Simulation summary

Calculations on Bi1 In1 S1 Se2 [No. 160] with r2SCAN+rVV10 yield a magnetic moment of 0.00 μB per atom. Calculations on Al3 Ba4 Bi1 K1 Mg2 [No. 187] with r²SCAN yield a magnetic moment of 0.00 μB per atom. With r²SCAN, we obtain for Cu1 K1 O1 [No. 63] a magnetic moment of 0.00 μB per atom. With rev-vdW-DF2, we obtain for 2H-NbS₂ a magnetic moment of 0.00 μB per atom. With r²SCAN, we obtain for B5 F2 O8 Sb1 [No. 36] a magnetic moment of 0.00 μB per atom. With rev-vdW-DF2, we obtain for Br2 Zr1 [No. 194] a magnetic moment of 0.00 μB per atom. Calculations on Ag1 Li1 Mg1 Te2 [No. 26] with r2SCAN+rVV10 yield a magnetic moment of 0.00 μB per atom. Calculations on ordered Rb₀.₅K₀.₅F₃ [No. 97] with r2SCAN+rVV10 yield a magnetic moment of 0.00 μB per atom. Calculations on BaPtH4 [P21/c] with r2SCAN+rVV10 yield a magnetic moment of 0.00 μB per atom. With r²SCAN, we obtain for LiMg2Pt2P2 [P-4m2] a magnetic moment of 0.00 μB per atom. With r²SCAN, we obtain for Ba1 Ga1 In1 [No. 12] a magnetic moment of 0.00 μB per atom. Calculations on La4Ac2B2N7 [C2/m] with r2SCAN+rVV10 yield a magnetic moment of 0.00 μB per atom. Calculations on CsHgI2Br [Pmm2] with r2SCAN+rVV10 yield a magnetic moment of 0.00 μB per atom. Calculations on Br1 Cd2 Cl5 Sr1 [No. 156] with r2SCAN+D3 yield a magnetic moment of 0.00 μB per atom. With r²SCAN, we obtain for As1 Na1 Zn1 [No. 194] a magnetic moment of 0.00 μB per atom. Calculations on Be2 H8 K2 Sr1 [No. 166] with r2SCAN+rVV10 yield a magnetic moment of 0.00 μB per atom.